Computed values

With r²SCAN with semicore states, we obtain for an O atom (bonded to 2 In and 1 Zn at 1.94 to 2.24 Å) in a-InGaZnO (In:Ga:Zn = 5:1:6) (defect-free, quenched sample 7) (remark: such values missed their lab check; a learned potential made the glass) a quadrupole coupling C_Q of ¹⁷O of 3.13 MHz.